Within HSE06, a gallium vacancy near the interface of Al2O3 with the As-terminated (001) surface of In0.5Ga0.5As (2.4 Å from interface 2 on the In0.5Ga0.5As side, lower As-terminated In0.5Ga0.5As (001) abutting Al2O3, 4×As coordination) (remark: one site in one model; one charge is only metastable; the defect moves or rebonds away from this site; not converged with the cell's size; this method missed its lab check) is found to have a transition level above valence band of In0.5Ga0.5As (+1/-1) of 0.82 eV, a transition level below conduction band of In0.5Ga0.5As (+1/-1) of -0.30 eV, a transition level above valence band of amorphous Al2O3 (+1/-1) of 4.40 eV, a transition level below conduction band of amorphous Al2O3 (+1/-1) of 1.04 eV, a transition level above valence band of In0.5Ga0.5As (-1/-2) of 1.48 eV and a transition level below conduction band of In0.5Ga0.5As (-1/-2) of -0.96 eV.